Simulation summary

bare ruthenium(0001), reaction Ru(EtCp)2 → C14H17Ru* + H* (by C-H scission; Ru(EtCp)2 = bis(ethylcyclopentadienyl)ruthenium) at a full inhibitor layer of benzoic acid (bound by PhCOOH → C7H5O2* + ½ H2; 1.9 per nm²), less one molecule per cell,, 1.57 nm² cell by r2SCAN+rVV10 (remark: not checked against measurements; no path to this product was searched; the inhibitors move aside, over an unknown barrier) → ΔE_rxn (separated reactants → adsorbed products) -3.47 eV
clean TiN(100) surface, reaction Ru(acac)2(CO)2 → C12H13O6Ru* + H* (by C-H scission, with the H going to the surface's N; Ru(acac)2(CO)2 = bis(acetylacetonato)dicarbonylruthenium) at a full inhibitor layer of aniline (bound by aniline → C6H6N* + ½ H2; 4.5 per nm²), less one molecule per cell,, 1.78 nm² cell, gas at 10 Pa by transition-state theory on rev-vdW-DF2//r2SCAN+rVV10 (remark: not checked against measurements; an unconfirmed saddle; the product can fall back, so it assumes a further step that takes 1 s; with estimated vibrations) → log10(net TOF / s⁻¹) at 150 °C, without competing reactions -33.5, log10(net TOF / s⁻¹) at 250 °C, without competing reactions -30.7, log10(net TOF / s⁻¹) at 350 °C, without competing reactions -28.7